r2SCAN+rVV10 on rev-vdW-DF2 geometries gives an ordered monolayer of the phosphonic acid C11H23O3P (R-PO(OH)2 → RPO3H* + H*, R = undec-10-enyl, H* on a surface anion) on α-Al₂O₃ (surface orientation (0001), no adsorbates) (grafting density 2.56 molecules/nm², 1 per simulation cell) (remark: not checked against measurements; protons moved, so the layer isn't quite the equation's product; includes a rearrangement of the surface) a reaction energy per molecule (from the uncoated surface and the gas, negative if favourable) of -5.30 eV.
HSE06 ΔSCF on r2SCAN geometries gives an O atom (neighbours Ga at 1.90 Å (which has 5 O), Ga at 1.93 Å (5 O), Zn at 1.95 Å (4 O), In at 2.28 Å (6 O)) in amorphous oxide with a metal composition of In:Ga:Zn = 4:2:3 (sample 1, generated by quenching, no defect introduced) (remark: not checked against measurements; a learned potential made the glass) a core-level O 1s binding-energy shift (relative to its element's mean in the defect-free film) of 0.38 eV.
r2SCAN+rVV10 gives one Au atom on free-standing graphene with a single C vacancy, at 6% biaxial tension (remark: not checked against measurements; leaving the opening costs more) a barrier to pass through the sheet from where it lands of 0.57 eV.
r2SCAN meta-GGA predicts that substitutional Ge on the Ta site in amorphous Ru₅₀Ta₅₀ (mean of the per-site values) (remark: not checked against measurements; a learned potential made the glass; only 2 sites gave a value) has a substitution energy (against bulk Ge and bulk Ta) of 0.25 eV.
DD-PBE0 predicts that amorphous indium gallium oxide (3:1 In:Ga) with one O replaced by N (O site with bonds to Ga (1.93, 1.93 Å) and In (2.13 Å) before defect formation, εF at the CBM, μ = ½E(N₂) and ½E(O₂)) (remark: a learned potential made the glass; not checked against measurements, and a related check on crystals missed; a single hole may be bound too weakly; one site in one model) has a formation energy (charge 0) of 4.52 eV.
ωB97M-V/C-PCM//B3LYP-D4 predicts that aqueous-phase H₂O₂ oxidation of the Ge-H bond in the GeH₂(GeH₃)-H cluster model of Ge (microsolvated by 3 additional waters, 1 mol/L etchant, concerted oxidation) (remark: this method missed its lab check) has a Gibbs energy of the reactant complex relative to the separated reactants (25 °C) of 38.1 kJ/mol and a Gibbs energy of the product complex relative to the separated reactants (25 °C) of -330.2 kJ/mol.
LAK on r2SCAN geometries gives an In atom (bonded to 6 O; 3.92 Å from the defect) at an O vacancy (charge 0; the missing O was bonded to 2 Ga and 1 Zn; nearest metals Zn at 1.5 Å, Ga at 1.6 Å, Ga at 2.3 Å, Ga at 2.5 Å and Ga at 3.4 Å) in amorphous oxide with a metal composition of In:Ga:Zn = 2:1:1 (remark: such values missed their lab check, which had only other elements; a learned potential made the glass) a quadrupole coupling C_Q of ¹¹⁵In of -171 MHz.
LAK on r2SCAN geometries gives an O atom (bonded to 1 Ga and 3 Zn; 2.85 Å from the defect) at an O vacancy holding one H (charge +1; as H on metal; the missing O was bonded to 2 Ga and 1 Zn; nearest metals Ga at 1.8 Å, Zn at 1.9 Å, Zn at 2.5 Å, Ga at 3.2 Å and Zn at 3.6 Å) in amorphous Ga-Zn oxide (Ga:Zn = 1:2) (remark: such values missed their lab check; a learned potential made the glass; includes a lasting rearrangement of the glass) a quadrupole coupling C_Q of ¹⁷O of 1.66 MHz.